First-principles data

According to r²SCAN+rVV10, wurtzite Al₀.₇₅Sc₀.₂₅N with 4.17% of the anions replaced by P (stress-free, one quasi-random Al36Sc12P2N46 cell, uniform polarization reversal through the layered hexagonal structure) has an average anion displacement during polarization switching, measured against the cations of 1.079 angstrom and a path-averaged effective charge of an anion of -2.99 e.

According to r²SCAN+rVV10, polar orthorhombic (Pca21) Hf0.25Zr0.75O2 with Sc on 6.25% of the cation sites and compensating vacancies on 1.56% of the O sites (stress-free, one quasi-random Zr23Hf7Sc2O63 cell, uniform polarization reversal with oxygen crossing the cation planes, through Pbcm) has an average anion displacement during polarization switching, measured against the cations of 0.706 angstrom and a path-averaged effective charge of an anion of -2.01 e.

According to r²SCAN+rVV10, polar o-Hf₀.₅Zr₀.₅O₂ with 6.25% of the cations replaced by Al and 1.56% of the O sites left vacant as compensation ((001) film at +1% biaxial strain, one quasi-random Hf15Zr15Al2O63 cell, uniform polarization reversal with the polar and spacer layers swapping roles) has an average anion displacement during polarization switching, measured against the cations of 0.427 angstrom and a path-averaged effective charge of an anion of -1.92 e.

According to r²SCAN+rVV10, polar orthorhombic (Pca21) Hf0.5Zr0.5O2 with Ce on 6.25% of the cation sites ((001) film at +3% biaxial strain, one quasi-random Hf15Zr15Ce2O64 cell, uniform polarization reversal through the tetragonal structure) (remark: the tetragonal structure is no minimum here, so the path may pass by others) has an average anion displacement during polarization switching, measured against the cations of 0.474 angstrom and a path-averaged effective charge of an anion of -1.81 e.

At the r²SCAN+rVV10 level, polar orthorhombic (Pca21) ZrO2 with Mg on 3.12% of the cation sites and Mo on 3.12% of the cation sites (stress-free, one quasi-random Zr30MgMoO64 cell, uniform polarization reversal through the tetragonal structure) shows an average anion displacement during polarization switching, measured against the cations of 0.561 angstrom and a path-averaged effective charge of an anion of -1.98 e.

At the r²SCAN+rVV10 level, polar orthorhombic (Pca21) Hf0.5Zr0.5O2 with Ce on 12.5% of the cation sites ((111) film at +2% biaxial strain, one quasi-random Hf14Zr14Ce4O64 cell, uniform polarization reversal with oxygen crossing the cation planes, through Pbcm) shows an average anion displacement during polarization switching, measured against the cations of 0.805 angstrom and a path-averaged effective charge of an anion of -2.04 e.

According to r²SCAN+rVV10, ferroelectric orthorhombic (Pca2_1) ZrO₂ with 1.56% uncompensated oxygen vacancies (per O site) ((001) film at 0% biaxial strain, Zr32O63 cell, uniform polarization reversal with oxygen crossing the cation planes, through Pbcm) has an average anion displacement during polarization switching, measured against the cations of 0.694 angstrom and a path-averaged effective charge of an anion of -2.02 e.

At the r²SCAN+rVV10 level, polar orthorhombic (Pca21) Hf0.5Zr0.5O2 with Ti on 12.5% of the cation sites ((111) film at -2% biaxial strain, one quasi-random Hf14Zr14Ti4O64 cell, uniform polarization reversal with oxygen crossing the cation planes, through Pbcm) shows an average anion displacement during polarization switching, measured against the cations of 0.655 angstrom and a path-averaged effective charge of an anion of -2.02 e.

At the r²SCAN+rVV10 level, polar orthorhombic (Pca21) Hf₀.₅Zr₀.₅O₂ with Y on 12.5% of the cation sites and F on 6.25% of the anion sites (stress-free, one quasi-random Hf14Zr14Y4O60F4 cell, uniform polarization reversal with oxygen crossing the cation planes, through Pbcm) shows an average anion displacement during polarization switching, measured against the cations of 0.727 angstrom and a path-averaged effective charge of an anion of -1.89 e.

According to r²SCAN+rVV10, lithium- and yttrium-codoped wurtzite ZnO, with 8.33% and 8.33% of cation sites occupied, respectively (stress-free, one quasi-random Zn40Li4Y4O48 cell, uniform polarization reversal through the layered hexagonal structure) has an average anion displacement during polarization switching, measured against the cations of 1.109 angstrom and a path-averaged effective charge of an anion of -2.00 e.

At the r²SCAN+rVV10 level, polar Pca2₁ HfO₂ with cation-site fractions of 3.12% Ba and 6.25% Nb (stress-free, one quasi-random Hf29Nb2BaO64 cell, uniform polarization reversal with oxygen crossing the cation planes, through Pbcm) shows an average anion displacement during polarization switching, measured against the cations of 0.688 angstrom and a path-averaged effective charge of an anion of -2.04 e.

At the r²SCAN+rVV10 level, polar orthorhombic (Pca21) ZrO2 with Sc on 6.25% of the cation sites and Mo on 3.12% of the cation sites (stress-free, one quasi-random Zr29Sc2MoO64 cell, uniform polarization reversal with oxygen crossing the cation planes, through Pbcm) shows an average anion displacement during polarization switching, measured against the cations of 0.703 angstrom and a path-averaged effective charge of an anion of -2.02 e.

At the r²SCAN+rVV10 level, the polar Pca2₁ phase of HfO₂ with 12.5 cat.% Ce ((001) film at 0% biaxial strain, one quasi-random Hf28Ce4O64 cell, uniform polarization reversal with the polar and spacer layers swapping roles) shows an average anion displacement during polarization switching, measured against the cations of 0.538 angstrom and a path-averaged effective charge of an anion of -1.93 e.

At the r²SCAN+rVV10 level, polar o-ZrO₂ with 6.25% of the cations replaced by Lu and 1.56% of the O sites left vacant as compensation ((001) film at 0% biaxial strain, one quasi-random Zr30Lu2O63 cell, uniform polarization reversal with oxygen crossing the cation planes, through Pbcm) shows an average anion displacement during polarization switching, measured against the cations of 0.714 angstrom and a path-averaged effective charge of an anion of -2.01 e.

At the r²SCAN+rVV10 level, polar Pca2₁ HfO₂ with cation-site fractions of 3.12% Y and 3.12% P (stress-free, one quasi-random Hf30YPO64 cell, uniform polarization reversal with the polar and spacer layers swapping roles) shows an average anion displacement during polarization switching, measured against the cations of 0.477 angstrom and a path-averaged effective charge of an anion of -1.92 e.

At the r²SCAN+rVV10 level, polar orthorhombic (Pca21) ZrO2 with Ce on 6.25% of the cation sites ((111) film at +1% biaxial strain, one quasi-random Zr30Ce2O64 cell, uniform polarization reversal with oxygen crossing the cation planes, through Pbcm) shows an average anion displacement during polarization switching, measured against the cations of 0.747 angstrom and a path-averaged effective charge of an anion of -2.03 e.

At the r²SCAN+rVV10 level, magnesium- and silicon-codoped wurtzite AlN, with 16.7% and 16.7% of cation sites occupied, respectively ((0001) film at +1% biaxial strain, one quasi-random Al32Mg8Si8N48 cell, uniform polarization reversal through the layered hexagonal structure) shows an average anion displacement during polarization switching, measured against the cations of 1.140 angstrom and a path-averaged effective charge of an anion of -3.02 e.

According to r²SCAN+rVV10, magnesium- and silicon-codoped wurtzite AlN, with 8.33% and 8.33% of cation sites occupied, respectively ((0001) film at 0% biaxial strain, one quasi-random Al40Mg4Si4N48 cell, uniform polarization reversal through the layered hexagonal structure) has an average anion displacement during polarization switching, measured against the cations of 1.179 angstrom and a path-averaged effective charge of an anion of -2.98 e.

At the r²SCAN+rVV10 level, polar o-HfO₂ with 6.25% of the cations replaced by Ca and 3.12% of the O sites left vacant as compensation ((111) film at 0% biaxial strain, one quasi-random Hf30Ca2O62 cell, uniform polarization reversal with the polar and spacer layers swapping roles) shows an average anion displacement during polarization switching, measured against the cations of 0.518 angstrom and a path-averaged effective charge of an anion of -1.96 e.

At the r²SCAN+rVV10 level, calcium- and titanium-codoped wurtzite AlN, with 16.7% and 16.7% of cation sites occupied, respectively ((0001) film at +3% biaxial strain, one quasi-random Al32Ca8Ti8N48 cell, uniform polarization reversal through the layered hexagonal structure) shows an average anion displacement during polarization switching, measured against the cations of 0.972 angstrom and a path-averaged effective charge of an anion of -3.17 e.

At the r²SCAN+rVV10 level, polar orthorhombic (Pca21) ZrO2 with La on 6.25% of the cation sites and compensating vacancies on 1.56% of the O sites ((111) film at +2% biaxial strain, one quasi-random Zr30La2O63 cell, uniform polarization reversal with oxygen crossing the cation planes, through Pbcm) shows an average anion displacement during polarization switching, measured against the cations of 0.772 angstrom and a path-averaged effective charge of an anion of -2.02 e.

At the r²SCAN+rVV10 level, ferroelectric orthorhombic (Pca2_1) Hf₀.₅Zr₀.₅O₂ with 1.56% uncompensated oxygen vacancies (per O site) ((111) film at -2% biaxial strain, one quasi-random Hf16Zr16O63 cell, uniform polarization reversal through the tetragonal structure) shows an average anion displacement during polarization switching, measured against the cations of 0.622 angstrom and a path-averaged effective charge of an anion of -1.97 e.

At the r²SCAN+rVV10 level, polar Pca2₁ ZrO₂ with cation-site fractions of 6.25% Mg and 12.5% Nb (stress-free, one quasi-random Zr26Nb4Mg2O64 cell, uniform polarization reversal with oxygen crossing the cation planes, through Pbcm) shows an average anion displacement during polarization switching, measured against the cations of 0.713 angstrom and a path-averaged effective charge of an anion of -2.01 e.

At the r²SCAN+rVV10 level, polar orthorhombic (Pca21) ZrO2 with Sr on 3.12% of the cation sites and W on 3.12% of the cation sites (stress-free, one quasi-random Zr30SrWO64 cell, uniform polarization reversal with the polar and spacer layers swapping roles) shows an average anion displacement during polarization switching, measured against the cations of 0.568 angstrom and a path-averaged effective charge of an anion of -1.97 e.